Relaxed structures from a DFT study of Ti(CH3CH(CH3)O)4 adsorbed on Si-terminated C54-TiSi2(111) precovered with 13.2 H per nm²

They can include metastable forms and reference structures, such as a clean host or a free molecule. Learned potentials proposed many of the starting structures, and made any amorphous part.

A slab (C12H52O4Si64Ti33), relaxed in rev-vdW-DF2 with the first 40 atoms held:
165
Lattice="13.9682 0 0 -5.9337 13.0041 0 0 0 27.5" pbc="T T F"
Si 10.981 0.555 6
Si 1.509 2.181 6
Si 6.006 3.806 6
Si 10.502 5.432 6
Si 1.03 7.057 6
Si 5.526 8.683 6
Si -3.946 10.308 6
Si 0.551 11.934 6
Si 8.08 1.548 6.934
Si -1.392 3.174 6.934
Si 3.104 4.799 6.934
Si 7.601 6.425 6.934
Si -1.871 8.05 6.934
Si 2.625 9.676 6.934
Si 7.122 11.301 6.934
Si -2.35 12.927 6.934
Ti 13.449 0.798 7.256
Ti 3.977 2.423 7.256
Ti 8.473 4.049 7.256
Ti -0.999 5.674 7.256
Ti 3.498 7.3 7.256
Ti 7.994 8.925 7.256
Ti -1.478 10.551 7.256
Ti 3.019 12.176 7.256
Ti 6.051 0.165 8.19
Ti 10.548 1.791 8.19
Ti 1.076 3.416 8.19
Ti 5.572 5.042 8.19
Ti 10.068 6.667 8.19
Ti 0.597 8.293 8.19
Ti 5.093 9.918 8.19
Ti -4.379 11.544 8.19
Si 1.948 1.04 8.512
Si 6.445 2.666 8.512
Si 10.941 4.291 8.512
Si 1.469 5.917 8.512
Si 5.965 7.542 8.512
Si -3.506 9.168 8.512
Si 0.99 10.793 8.512
Si 5.486 12.419 8.512
Si 8.487 0.471 9.434
Si 13.027 2.054 9.422
Si 3.475 3.71 9.424
Si 8.031 5.313 9.412
Si -1.463 6.97 9.413
Si 3.082 8.577 9.385
Si 7.548 10.196 9.425
Si -1.911 11.82 9.418
Si 4.298 1.318 9.696
Si -0.675 4.556 9.722
Si 3.84 6.186 9.736
Si 8.34 7.805 9.697
Si -1.144 9.454 9.722
Si 3.358 11.082 9.69
Si 7.846 12.662 9.698
Si 8.835 2.936 9.762
Si 10.903 0.603 10.5
Si 5.902 3.885 10.467
Si 1.049 7.179 10.528
Si -3.99 10.372 10.553
Si 1.425 2.301 10.73
Si 10.46 5.483 10.65
Si 5.524 8.777 10.65
Si 0.525 12.057 10.725
Ti 1.357 9.649 10.928
Ti -3.696 12.865 10.931
Ti 6.779 1.551 11.04
Ti 1.775 4.798 11.034
Ti 6.277 6.341 11
Ti -3.117 7.997 11.045
Ti 5.861 11.263 11.009
Ti 11.32 3.067 11.062
Ti -1.187 5.821 11.909
Ti 7.9 8.94 11.945
Ti 2.952 12.239 11.935
Ti 13.474 0.786 11.972
Ti 3.862 2.444 11.972
Si 8.661 6.63 12.034
Ti 3.443 7.36 12.021
Si 3.705 9.876 11.959
Ti -1.476 10.617 12.037
Si 4.597 0.105 12.051
Ti 8.491 4.137 12.061
Si -0.575 8.311 12.113
Si 9.128 1.757 12.223
Si 4.172 5.005 12.192
Si 8.351 11.43 12.225
Si -0.296 3.379 12.27
H -2.298 7.188 12.534
Si 11.109 0.603 12.847
Si 6.083 3.63 12.779
Si 1.056 6.6 12.857
Si -3.801 9.952 13.059
Si 1.958 0.934 13.202
Si 5.941 7.531 13.176
Si 1.144 10.673 13.206
H 3.811 10.964 13.172
H -1.847 12.006 13.202
H 4.537 1.196 13.267
Si 11.031 4.155 13.285
H 8.517 7.707 13.277
H -1.205 9.227 13.302
H 7.67 12.464 13.314
H 2.543 2.408 13.424
H 8.765 2.816 13.404
H 3.792 6.062 13.38
H 4.454 8.214 13.395
H 6.579 8.99 13.385
H 0.464 1.352 13.539
H 9.576 4.906 13.461
H 2.212 7.497 13.542
H 1.735 12.142 13.458
H 7.309 4.369 13.574
H -2.179 5.52 13.568
H -0.314 11.103 13.571
H -0.038 3.472 13.764
H -2.281 8.148 14.418
H 2.286 0.271 14.513
H 6.101 6.938 14.545
H 1.481 9.979 14.502
H 5.904 11.415 14.47
H 11.172 3.569 14.663
O -3.914 9.295 14.916
C -2.749 8.485 15.354
H 10.028 6.678 15.527
H 5.205 9.322 15.645
H -1.528 10.26 15.562
C 6.103 11.299 15.554
O 7.439 10.8 15.654
H 12.711 0.343 15.789
H 7.537 5.492 15.872
H 4.082 10.664 15.979
H 10.97 0.102 16.074
C -3.202 7.247 16.109
C -1.778 9.354 16.132
C 5.11 10.302 16.135
Ti 8.566 9.538 16.189
C 6.034 12.664 16.223
H -2.327 6.599 16.275
H -0.846 8.795 16.307
O 7.671 8.036 16.516
H 5.893 7.11 16.864
C 7.498 5.677 16.955
H 10.339 7.494 17.095
H -2.202 9.643 17.104
H -3.271 12.296 17.093
C 6.932 7.062 17.244
H 5.278 10.175 17.217
H -4.995 12.724 17.232
H 6.215 12.571 17.305
H 6.86 4.907 17.414
H 8.513 5.577 17.366
O 9.344 10.079 17.713
C -4.099 12.439 17.802
H 2.097 0.263 18.478
C -4.356 11.165 18.598
C 6.945 7.41 18.727
H 6.518 8.408 18.898
H 7.977 7.401 19.111
H 7.536 11.571 19.059
H -3.437 10.888 19.15
H 6.355 6.676 19.294
C 8.463 11.303 19.589
H 8.299 10.359 20.127
H -5.286 12.092 20.323

A slab (C12H52O4Si64Ti33), relaxed in rev-vdW-DF2 with the first 40 atoms held:
165
Lattice="13.9682 0 0 -5.9337 13.0041 0 0 0 27.5" pbc="T T F"
Si 10.981 0.555 6
Si 1.509 2.181 6
Si 6.006 3.806 6
Si 10.502 5.432 6
Si 1.03 7.057 6
Si 5.526 8.683 6
Si -3.946 10.308 6
Si 0.551 11.934 6
Si 8.08 1.548 6.934
Si -1.392 3.174 6.934
Si 3.104 4.799 6.934
Si 7.601 6.425 6.934
Si -1.871 8.05 6.934
Si 2.625 9.676 6.934
Si 7.122 11.301 6.934
Si -2.35 12.927 6.934
Ti 13.449 0.798 7.256
Ti 3.977 2.423 7.256
Ti 8.473 4.049 7.256
Ti -0.999 5.674 7.256
Ti 3.498 7.3 7.256
Ti 7.994 8.925 7.256
Ti -1.478 10.551 7.256
Ti 3.019 12.176 7.256
Ti 6.051 0.165 8.19
Ti 10.548 1.791 8.19
Ti 1.076 3.416 8.19
Ti 5.572 5.042 8.19
Ti 10.068 6.667 8.19
Ti 0.597 8.293 8.19
Ti 5.093 9.918 8.19
Ti -4.379 11.544 8.19
Si 1.948 1.04 8.512
Si 6.445 2.666 8.512
Si 10.941 4.291 8.512
Si 1.469 5.917 8.512
Si 5.965 7.542 8.512
Si -3.506 9.168 8.512
Si 0.99 10.793 8.512
Si 5.486 12.419 8.512
Si 8.486 0.455 9.439
Si 13.001 2.069 9.425
Si 3.529 3.697 9.418
Si 8.011 5.316 9.403
Si -1.419 6.93 9.434
Si 3.047 8.582 9.445
Si 7.546 10.201 9.419
Si -1.943 11.813 9.43
Si 4.312 1.28 9.709
Si 8.817 2.957 9.704
Si -0.627 4.543 9.716
Si 3.827 6.181 9.725
Si 8.335 7.83 9.685
Si -1.122 9.403 9.742
Si 3.371 11.079 9.732
Si 7.866 12.677 9.694
Si 5.934 3.882 10.542
Si 0.441 12.069 10.533
Si 1.442 2.291 10.557
Si 10.485 5.476 10.646
Si 5.5 8.706 10.591
Si 10.965 0.611 10.659
Si 1.015 7.117 10.716
Si -3.962 10.4 10.656
Ti 6.72 1.524 11.048
Ti 1.837 4.739 11.029
Ti 6.31 6.339 10.977
Ti -3.141 7.987 11
Ti 1.303 9.665 11.01
Ti -3.652 12.915 11.04
Ti 11.346 3.138 11.089
Ti 5.857 11.194 11.135
Ti 13.368 0.851 11.887
Ti 3.844 2.492 11.89
Ti -1.123 5.755 11.918
Si 8.699 6.628 11.945
Si 9.152 1.806 11.993
Ti 8.377 4.129 11.962
Ti 3.566 7.407 11.995
Ti 7.997 8.992 11.986
Ti -1.625 10.569 11.961
Si 8.292 11.54 11.999
Ti 2.984 12.325 11.991
Si -0.144 3.317 12.131
Si 3.619 9.956 12.125
Si 4.663 0.128 12.248
Si 4.372 5.009 12.207
H -2.372 7.08 12.415
Si -0.516 8.245 12.361
H 2.897 4.007 12.505
H 0.501 4.828 12.66
H 11.254 2.631 12.815
Si 0.626 11.456 12.807
Si 1.67 1.648 13.075
Si 6.085 3.5 13.094
H 8.749 2.815 13.243
H 8.266 7.59 13.202
H 5.107 7.689 13.201
Si -3.508 9.158 13.211
Si 5.635 9.217 13.23
Si 10.998 4.257 13.294
H 3.795 6.03 13.326
Si 1.622 8.636 13.34
H 3.293 11.014 13.319
Si 5.522 12.446 13.278
H 9.963 0.197 13.365
H 9.502 4.986 13.359
H -1.123 9.399 13.363
H 8.974 9.795 13.415
H -2.929 10.637 13.416
H 1.675 12.504 13.448
H 12.222 0.814 13.477
H 2.342 7.247 13.492
H -2.053 5.556 13.594
H 7.139 8.768 13.599
H -3.316 8.576 14.587
O 2.004 1.237 14.735
H 11.026 3.77 14.72
H 1.741 9.197 14.736
H 5.346 9.568 14.671
H 5.591 12.005 14.717
Ti 3.944 2.075 14.797
O 5.81 2.987 14.767
H 1.634 5.163 14.768
H 8.171 12.199 14.932
H 8.49 2.313 15.227
H 7.862 4.801 15.225
H -0.695 1.612 15.26
H -0.652 11.038 15.541
H -4.186 11.735 15.535
O 4.563 0.593 15.636
H 4.013 5.326 15.569
H 7.311 1.115 15.83
O 3.31 3.414 15.82
C 1.875 5.348 15.825
C -5.077 12.343 15.751
C 1.22 0.807 15.897
C 7.733 2.115 16
C 6.638 3.168 15.97
C 7.162 4.593 16.047
H 6.342 5.324 15.998
H 1.847 6.434 15.999
C 0.019 1.716 16.09
H 0.334 2.766 16.153
C 3.251 4.792 16.172
H 0.617 11.95 16.407
H 1.1 4.877 16.451
C -0.411 11.56 16.478
H 1.91 0.94 16.748
H 8.429 11.977 16.681
C -1.401 12.691 16.729
H 5.936 2.989 16.801
H -2.418 12.256 16.774
H -0.5 1.448 17.023
H 8.234 2.125 16.98
H 7.697 4.734 16.999
H -0.449 10.83 17.302
C 3.577 4.947 17.653
H 4.576 4.548 17.884
H 3.555 6.009 17.939
C 4.806 0.431 18.034
H 5.833 0.828 18.04
H 4.105 1.27 18.158
H 2.836 4.406 18.261
H -1.24 12.757 18.893

A slab (C12H52O4Si64Ti33), relaxed in rev-vdW-DF2 with the first 40 atoms held:
165
Lattice="13.9682 0 0 -5.9337 13.0041 0 0 0 27.5" pbc="T T F"
Si 10.981 0.555 6
Si 1.509 2.181 6
Si 6.006 3.806 6
Si 10.502 5.432 6
Si 1.03 7.057 6
Si 5.526 8.683 6
Si -3.946 10.308 6
Si 0.551 11.934 6
Si 8.08 1.548 6.934
Si -1.392 3.174 6.934
Si 3.104 4.799 6.934
Si 7.601 6.425 6.934
Si -1.871 8.05 6.934
Si 2.625 9.676 6.934
Si 7.122 11.301 6.934
Si -2.35 12.927 6.934
Ti 13.449 0.798 7.256
Ti 3.977 2.423 7.256
Ti 8.473 4.049 7.256
Ti -0.999 5.674 7.256
Ti 3.498 7.3 7.256
Ti 7.994 8.925 7.256
Ti -1.478 10.551 7.256
Ti 3.019 12.176 7.256
Ti 6.051 0.165 8.19
Ti 10.548 1.791 8.19
Ti 1.076 3.416 8.19
Ti 5.572 5.042 8.19
Ti 10.068 6.667 8.19
Ti 0.597 8.293 8.19
Ti 5.093 9.918 8.19
Ti -4.379 11.544 8.19
Si 1.948 1.04 8.512
Si 6.445 2.666 8.512
Si 10.941 4.291 8.512
Si 1.469 5.917 8.512
Si 5.965 7.542 8.512
Si -3.506 9.168 8.512
Si 0.99 10.793 8.512
Si 5.486 12.419 8.512
Si 8.49 0.443 9.418
Si -0.931 2.073 9.403
Si 3.496 3.718 9.437
Si 8.015 5.322 9.409
Si -1.466 6.951 9.411
Si 3.062 8.585 9.386
Si 7.522 10.219 9.429
Si -1.927 11.806 9.406
Si 4.322 1.311 9.691
Si 8.817 2.932 9.715
Si -0.65 4.554 9.73
Si 3.839 6.177 9.711
Si 8.341 7.821 9.693
Si -1.122 9.426 9.726
Si 3.369 11.055 9.733
Si 7.866 12.676 9.753
Si 11.003 0.66 10.507
Si 0.986 7.155 10.529
Si 6 3.877 10.602
Si 5.492 8.807 10.616
Si -3.959 10.372 10.61
Si 1.471 2.296 10.668
Si 10.449 5.489 10.662
Si 0.495 11.989 10.66
Ti -3.681 12.864 10.941
Ti 6.824 1.483 11.043
Ti 11.308 3.122 10.986
Ti 6.268 6.378 10.982
Ti 1.363 9.622 10.975
Ti 1.782 4.807 11.121
Ti -3.12 7.992 11.052
Ti 5.803 11.293 11.074
Ti 3.902 2.423 11.949
Ti -1.156 5.794 11.925
Si 4.604 0.087 12.003
Ti 8.432 4.089 12.008
Si 8.641 6.624 12.001
Ti 3.481 7.282 12.028
Ti 7.888 8.946 11.956
Ti -1.545 10.574 12.006
Ti 2.854 12.236 11.959
Ti 13.456 0.819 12.054
Si 9.335 1.786 12.121
Si -0.276 3.408 12.066
Si 4.325 4.879 12.13
Si 3.801 9.827 12.117
Si -0.542 8.284 12.19
Si 8.334 11.423 12.195
H 7.647 0.654 12.532
H -2.347 7.143 12.527
Si 11.036 0.207 12.841
Si 1.142 6.771 13.056
Si 5.737 7.823 13.106
Si 1.984 0.991 13.188
Si 6.168 3.039 13.151
Si 11.014 4.139 13.241
Si -3.806 9.522 13.183
Si 0.981 10.633 13.217
H 4.469 1.183 13.267
H 8.75 2.721 13.32
H 7.036 4.371 13.328
H 8.439 7.743 13.266
H -1.224 9.227 13.331
H 6.55 9.187 13.347
H 2.583 2.461 13.38
H 2.525 7.985 13.364
H -2.914 10.836 13.371
H -0.476 11.359 13.427
H 7.845 12.466 13.368
H 0.5 1.617 13.46
H 9.548 4.832 13.451
H 3.767 6.143 13.456
H 12.249 0.97 13.598
H -2.145 5.467 13.589
H 1.78 11.962 13.581
H 2.236 0.378 14.538
H 6.362 2.491 14.556
H 11.159 3.472 14.582
H -3.612 8.946 14.576
H 1.087 9.962 14.556
H 8.057 6.098 14.671
O 1.384 6.787 14.794
O 5.657 7.325 14.783
H 3.172 10.763 14.932
Ti 3.505 7.306 15.014
H 3.842 3.572 15.093
H 5.632 10.347 15.08
H -0.636 6.944 15.15
H 0.066 4.526 15.256
H 7.312 8.363 15.452
C 7.658 6.244 15.681
C 0.259 6.635 15.724
C 6.756 7.46 15.765
O 3.468 8.927 15.782
H 5.117 11.868 15.84
C 3.599 10.348 15.863
C 5.063 10.771 15.92
H 7.111 5.332 15.967
C 0.107 5.183 16.138
H 2.457 3.487 16.21
C 3.553 3.55 16.152
O 3.66 5.969 16.204
H 8.51 6.37 16.368
H 0.535 8.621 16.536
H 3.978 2.64 16.603
H -0.83 5.056 16.702
H 5.184 4.765 16.823
H 0.944 4.872 16.777
C 4.077 4.786 16.87
C 0.458 7.584 16.89
H 5.539 10.477 16.867
H 1.74 10.591 16.958
C 2.801 10.857 17.054
H 2.877 11.953 17.114
C 6.218 7.651 17.174
H 5.409 8.387 17.213
H 1.372 7.333 17.449
H 5.847 6.705 17.587
H -0.401 7.512 17.574
H 7.041 8.001 17.814
H 3.189 10.427 17.99
C 3.649 4.853 18.333
H 2.552 4.857 18.414
H 4.034 5.763 18.815
H 4.031 3.978 18.88

A slab (H24Si64Ti32), relaxed in rev-vdW-DF2 with the first 40 atoms held:
120
Lattice="13.9682 0 0 -5.9337 13.0041 0 0 0 27.5" pbc="T T F"
Si 10.981 0.555 6
Si 1.509 2.181 6
Si 6.006 3.806 6
Si 10.502 5.432 6
Si 1.03 7.057 6
Si 5.526 8.683 6
Si -3.946 10.308 6
Si 0.551 11.934 6
Si 8.08 1.548 6.934
Si -1.392 3.174 6.934
Si 3.104 4.799 6.934
Si 7.601 6.425 6.934
Si -1.871 8.05 6.934
Si 2.625 9.676 6.934
Si 7.122 11.301 6.934
Si -2.35 12.927 6.934
Ti 13.449 0.798 7.256
Ti 3.977 2.423 7.256
Ti 8.473 4.049 7.256
Ti -0.999 5.674 7.256
Ti 3.498 7.3 7.256
Ti 7.994 8.925 7.256
Ti -1.478 10.551 7.256
Ti 3.019 12.176 7.256
Ti 6.051 0.165 8.19
Ti 10.548 1.791 8.19
Ti 1.076 3.416 8.19
Ti 5.572 5.042 8.19
Ti 10.068 6.667 8.19
Ti 0.597 8.293 8.19
Ti 5.093 9.918 8.19
Ti -4.379 11.544 8.19
Si 1.948 1.04 8.512
Si 6.445 2.666 8.512
Si 10.941 4.291 8.512
Si 1.469 5.917 8.512
Si 5.965 7.542 8.512
Si -3.506 9.168 8.512
Si 0.99 10.793 8.512
Si 5.486 12.419 8.512
Si 8.484 0.451 9.417
Si -0.937 2.074 9.404
Si 3.514 3.713 9.432
Si 7.993 5.327 9.412
Si -1.464 6.955 9.413
Si 3.071 8.588 9.392
Si 7.536 10.221 9.433
Si -1.924 11.814 9.4
Si 4.324 1.31 9.69
Si 8.809 2.941 9.714
Si -0.666 4.562 9.718
Si 3.848 6.173 9.739
Si 8.346 7.821 9.698
Si -1.125 9.439 9.715
Si 3.364 11.065 9.732
Si 7.865 12.677 9.751
Si 10.996 0.652 10.514
Si 1.055 7.163 10.519
Si 5.485 8.822 10.511
Si 5.973 3.891 10.611
Si -3.946 10.374 10.614
Si 1.478 2.281 10.659
Si 10.428 5.49 10.66
Si 0.503 11.988 10.666
Ti -3.672 12.866 10.936
Ti 6.819 1.493 11.044
Ti 11.294 3.122 10.977
Ti 6.258 6.401 11.001
Ti 1.395 9.623 11.017
Ti 1.776 4.782 11.072
Ti -3.122 7.988 11.055
Ti 5.813 11.284 11.102
Ti 3.893 2.433 11.944
Ti -1.184 5.771 11.94
Si 4.612 0.098 12.004
Ti 13.453 0.815 12.045
Si -0.292 3.386 12.028
Ti 8.413 4.1 12.008
Si 8.645 6.635 12.027
Ti 3.45 7.284 12.015
Ti 7.951 8.979 11.953
Ti -1.52 10.58 12.017
Ti 2.851 12.268 11.953
Si 9.33 1.798 12.129
Si -0.603 8.293 12.121
Si 4.241 4.909 12.205
Si 3.765 9.865 12.175
Si 8.369 11.442 12.202
H 7.63 0.66 12.536
H -2.345 7.151 12.55
Si 5.623 8.338 12.81
Si 11.034 0.221 12.854
Si 1.056 6.67 12.86
Si 1.984 1.004 13.184
Si 6.139 3.064 13.163
Si 10.98 4.129 13.244
Si -3.764 9.522 13.196
H 4.473 1.193 13.259
H 8.719 2.732 13.315
H 6.998 4.409 13.323
H 8.389 7.698 13.274
H -1.194 9.219 13.323
Si 1.034 10.64 13.273
H 0.496 1.627 13.441
H 2.591 2.471 13.388
H 3.966 6.02 13.374
H -2.886 10.845 13.367
H 7.847 12.475 13.367
H 9.518 4.84 13.453
H 6.768 9.226 13.503
H -0.435 11.342 13.459
H 12.251 0.985 13.593
H -2.183 5.452 13.589
H 2.283 7.41 13.595
H 1.827 11.973 13.602
H 2.23 0.375 14.524
H 6.35 2.496 14.549
H 11.123 3.447 14.572
H -3.569 8.962 14.586
H 1.171 9.972 14.609
